Simulation summary

[r2SCAN meta-GGA] Nb2WPt (Immm): volume = 16.8 Å³ per atom
[HSE06 hybrid DFT] AgIn2NiBi2 (F222): calculated band gap = 0.00 eV
[PET-OMat-S (machine-learned potential)] CuPd2Al4 (Cmmm): volume = 15.4 Å³ per atom
[MACE-MPA-0 (machine-learned potential)] ZnCd4SSeTe3 (Cm): shear modulus (Hill average) = 15.07 GPa, Young's modulus (Hill average) = 40.01 GPa, Poisson's ratio (Hill average) = 0.328, longitudinal speed of sound in a polycrystal = 3.320 km/s, transverse speed of sound in a polycrystal = 1.681 km/s, elastic Debye temperature = 177.8 K